| formula | system | theory | remark | isotropic ¹⁷⁷Hf hyperfine coupling a [MHz] | axial ¹⁷⁷Hf hyperfine coupling b (A∥ = a + 2b) [MHz] |
|---|---|---|---|---|---|
| baddeleyite-type hafnium oxide | H_i–Sc_Hf center, charge +1, spin 1/2, about C1 symmetry, nucleus: Hf with 7 O at 2.02 to 2.26 Å, 2.15 Å from the atom with the most spin | DD-PBE0 on HSE06 geometries | the isotropic part lacks core polarization | -19.0 | -0.71 |